First-principles data

wurtzite AlN (P63mc), Ge on Al's site next to Zn on Al's site, charge -1, spin 1/2, about C1 symmetry by r2SCAN on HSE06 geometries (remark: this charge is never the stable one) → net spin on all the Al atoms 0.17 electrons, net spin on all the Ge atoms 0.27 electrons, net spin on all the N atoms 0.56 electrons, net spin on all the Zn atoms 0.00 electrons